{"compound": "wurtzite GaN", "space_group": "P6₃mc", "system": "Fe dopant on a Ga site adjacent to a B dopant on a Ga site, charge +1, spin 3, about C1 symmetry, nucleus: Fe with 4 N at 1.94 to 2.06 Å, part of the defect and with the most spin", "method": "DD-PBE0 on HSE06 geometries", "remark": "transition-metal guests' couplings missed their lab check; a state with opposed spins is lower; not HSE06's ground state; the orbital term is left out, and may be large", "isotropic ⁵⁷Fe hyperfine coupling constant A_iso [MHz]": -12.1, "iron-57 axial hyperfine constant (A∥ − A_iso)/2 [MHz]": -0.15}